Simulation summary

* a-TiSi₂O₆, one HCl molecule, at one cell's lowest site, centred 2.46 Å from the nearest atom of the undisturbed glass, closest contact H to O 1.63 Å: PBE0-D3(BJ) on r²SCAN+rVV10 geometries (remark: not checked against measurements; a learned potential made the glass; for the intact gas, which may also react with the glass) solution energy (from the free gas, negative if bound) -0.22 eV
* ScAl (Pm-3m), Ca on Sc's site, rich limits set by the pure elements or spontaneous vacancies, ignoring other compounds: r²SCAN (remark: not checked against measurements) solution energy (Sc-rich, Ca from bulk Ca) 0.90 eV, solution energy (Al-rich, Ca from bulk Ca) -0.09 eV
* Ru_i in amorphous Sc₂O₃, charge -1, Fermi level at mid-gap, mean over cells' lowest sites: PBEsol on r²SCAN geometries (remark: not checked against measurements; a learned potential made the glass) solution energy (against bulk Ru) 4.64 eV, solution energy (against a free Ru atom) -3.12 eV
* TiTaN₂ (I4₁/amd), Au_Ta, an ordered alloy: PBEsol on r²SCAN geometries (remark: not checked against measurements) solution energy (against bulk Au and bulk Ta) 6.26 eV
* a-GeS₂, one Ne atom, at one cell's lowest site, centred 3.36 Å from the nearest atom of the undisturbed glass, closest contact Ne to Ge 3.40 Å: r²SCAN on r²SCAN+rVV10 geometries (remark: not checked against measurements; a learned potential made the glass) solution energy (from the free gas, negative if bound) -0.05 eV
* HfC (Fm-3m), W on Hf's site, rich limits set by the pure elements or spontaneous vacancies, ignoring other compounds: optB86b-vdW on r²SCAN geometries (remark: not checked against measurements) solution energy (Hf-rich, W from bulk W) 1.17 eV, solution energy (C-rich, W from bulk W) -0.25 eV
* added Ca atom in a-Si:H (H content 10 at.%), charge 0, mean over cells' lowest sites: DD-PBE0 on r²SCAN geometries (remark: not checked against measurements; a learned potential made the glass; the glass settled further in some cells) solution energy (against a free Ca atom) -3.28 eV
* Ge_i in amorphous Ta₃N₅, charge +4, Fermi level at mid-gap, mean over cells' lowest sites: r²SCAN+rVV10 on r²SCAN geometries (remark: not checked against measurements; a learned potential made the glass) solution energy (against bulk Ge) -1.64 eV, solution energy (against a free Ge atom) -5.70 eV
* a-Na₂Si₂O₅, one triplet O2 molecule, at one cell's lowest site, centred 2.87 Å from the nearest atom of the undisturbed glass, closest contact O to Na 2.55 Å: rev-vdW-DF2 on r²SCAN+rVV10 geometries (remark: not checked against measurements; a learned potential made the glass; bonds of the glass change; the search can miss sites where the gas takes an electron or reacts) solution energy (from the free gas, negative if bound) -0.27 eV
* IrO2 (P42/mnm), S trapped at a vacancy of O, S next to 3 Ir and 1 O, including the vacancy's formation, S taken from S2 gas, removed O referred to the pure element: RPBE on rescaled r²SCAN geometries (remark: not checked against measurements) solution energy (without zero-point energy) 1.64 eV, solution energy (with zero-point energy from r2SCAN) 1.71 eV
* titanium monosilicide (Pnma), bound P–vacancy pair, with the vacancy on the Si site,, P next to 2 Si and 7 Ti, including the vacancy's formation, P taken from P2 gas, removed Si referred to the pure element: r²SCAN+rVV10 on rescaled r²SCAN geometries (remark: not checked against measurements) solution energy (without zero-point energy) -1.63 eV, solution energy (with zero-point energy from r2SCAN) -1.60 eV
* an extra Mn atom in amorphous Al2O3, charge +2, Fermi level at mid-gap, mean over cells' lowest sites: r²SCAN+rVV10 on r²SCAN geometries (remark: not checked against measurements; a learned potential made the glass; the glass settled further in some cells) solution energy (against bulk Mn) -0.33 eV, solution energy (against a free Mn atom) -3.79 eV
* Ta5N6 (P63/mcm), Au on N's site: optB86b-vdW on r²SCAN geometries (remark: not checked against measurements) solution energy (against bulk Au and N2) 5.28 eV
* TaSi2 (P6222), interstitial V: PBEsol on r²SCAN geometries (remark: not checked against measurements) solution energy (against bulk V) 3.71 eV
* titanium silicon carbide (P6₃/mmc), Reᵢ: RPBE on r²SCAN geometries (remark: not checked against measurements) solution energy (against bulk Re) 1.72 eV
* vanadium nitride (P-6m2), Ti_V, rich limits set by the pure elements or spontaneous vacancies, ignoring other compounds: RPBE on r²SCAN geometries (remark: not checked against measurements) solution energy (V-rich, Ti from bulk Ti) -0.24 eV, solution energy (N-rich, Ti from bulk Ti) -2.19 eV